Simulation summary

When TlSe-type InGaTe2 in I4/mcm (at a pressure of 1 GPa) is calculated with MACE-MPA-0 (machine-learned potential), the average volume per atom is 30.2 A^3/atom.
When silicon monosulfide in Cmc21 (+1% (010) biaxial strain) is calculated with HSE06+D3(BJ), the E(ε) − E(0) is 1.812 meV/atom and the mean biaxial stress (tension positive) is 1.344 GPa.
When In3Al3P5As in P3m1 is calculated with DFT-PBEsol, the calculated min. direct gap is 0.854 eV.
We ran DFT-HSE06 on Cu2HgBrCl2I in P1 (-0.8% (001) biaxial strain) and found that its calculated band-gap energy is 1.78 eV.
When RbMgAgTe2 in I-4m2 (ε_[001] = -0.5%, uniaxial) is calculated with mBEEF, the calculated band-gap energy is 2.15 eV.
When Mg2SiTe4 in I-42m is calculated with HLE16, the electron band mass is 1.11 m0.
We ran DFT-r2SCAN on Sr2Mg2Zn2Si3Ge in C2 (on the lattice of Sr2Mg2Au2Si3Ge) and found that its average nearest-neighbor distance ⟨dNN⟩ is 2.695 Å and its ⟨d⟩ from the Zn site to its 8 NNs is 2.863 Å.
We ran DFT-r2SCAN on Cu4Zn2Sn2Se7S in P1 (remark: without LO-TO splitting) and found that its maximum zone-center phonon frequency (no LO-TO splitting) is 307 1/cm.
We ran DFT-PBEsol on Ge2Si2C in R3m (+1.2% (0001) biaxial strain) and found that its lowest Γ-point phonon frequency excluding acoustic modes (imaginary reported as negative) is 48.61 1/cm.
We ran DSH+SOC on La3LuO6 in P3m1 (ε_[0001] = +1.2%, uniaxial) and found that its calculated min. direct gap is 6.612 eV.
We ran rVV10 on dehydroxylated pyrophyllite (Al2Si4O11) in P-1 (+0.75% (001) biaxial strain) and found that its lowest Γ-point phonon frequency excluding acoustic modes (imaginary reported as negative) is 89.76 1/cm.
When silver indium sulfide in P3m1 (constrained to the AgInSe2 lattice) is calculated with OFR2, the calculated band-gap energy is 0.00 eV. Experiment gives unstrained AgInS2 (phase not stated) a band gap of 1.9 eV.